DFT results

When a (100)-oriented CaY2O4 surface in I-42d, tetragonal is calculated with DFT (r2SCAN), the surface formation energy is 1.23 J m⁻².

We ran DFT (r2SCAN) on LiLaGe in F-43m, cubic (nonmagnetic calculation) and found that its bulk modulus K is 55 GPa.

When tetragonal zircon BiVO4 in I41/amd is calculated with G0W0 with spin-orbit coupling, the calculated bandgap energy is 3.95 eV.

When Gd2Ni2O5 in Pnnm is calculated with r²SCAN+U, the net spin moment is 0.00 μB/atom.